Simulation summary

| Crystal | Case | Functional | Remark | Result |
|---|---|---|---|---|
| metal-insulator-metal stack of monoclinic (010) HfO2 with (001) TiN electrodes | Ti atom (bonded to 5 N at 2.06 to 2.12 Å; 2.2 Å from the defect's centre; 2.1 Å into the electrode from the electrode's outer plane) at an N vacancy (4.2 Å into the electrode from the electrode's outer plane) in a stack | r2SCAN ΔSCF | atoms' shifts narrowly missed their lab check; one small model of the interface; the stack has a lower, rebuilt form | ΔBE (Ti 2p, same atom, with defect minus without) -0.19 eV |
| orthorhombic Hf0.5Zr0.5O2 capacitor with TiN(111) electrodes and an excess of 5.6 oxygen atoms per nm² | Ti atom (bonded to 4 N at 2.05 to 2.13 Å and 2 O at 2.14 to 2.21 Å; bonded to the added N; in the electrode's outer plane that the polarization points towards) at N on O's site (1.5 Å outside the electrode's outer plane that the polarization points towards) in a stack | PBEsol ΔSCF on r2SCAN geometries | atoms' shifts narrowly missed their lab check; one small model of the interface; the oxide has a head-to-head domain wall | ΔBE (Ti 2p, same atom, with defect minus without) -0.04 eV; initial-state contribution to the Ti 2p core-level shift relative to the same atom without the defect -0.13 eV; final-state relaxation contribution to the Ti 2p BE shift vs. the same atom with no defect 0.09 eV |